DFT results

r²SCAN ΔSCF run on rock-salt magnesium oxide, H–vacancy complex (H_{i}–Vac_{O}), charge +1, atom: O with 6 Mg at 2.08 to 2.14 Å, 2.9 Å from the defect (remark: such values missed their lab check; the H fills the vacancy) finished: O 1s binding energy shift with respect to the pristine bulk = 0.45 eV, initial-state term of ΔEB(O 1s) (defective minus perfect crystal) = 0.51 eV, core-hole screening component of the oxygen 1s XPS chemical shift vs. the defect-free crystal = -0.06 eV
HSE06 run on nitrogen vacancy (V_N) close to the interface between amorphous Al2O3 and amorphous Si3N4, distance to interface 2 = 1.8 Å, in a-Si3N4, Si coordination number 3 (remark: one site in one model; a metastable level; the glass itself may hold the carrier; this method missed its lab check) finished: (+2/+1) charge transition level above the VBM of amorphous Si3N4 = 0.49 eV, (+2/+1) charge transition level below the CBM of amorphous Si3N4 = 3.95 eV, (+2/+1) charge transition level above the VBM of amorphous Al2O3 = 2.63 eV, (+2/+1) charge transition level below the CBM of amorphous Al2O3 = 2.81 eV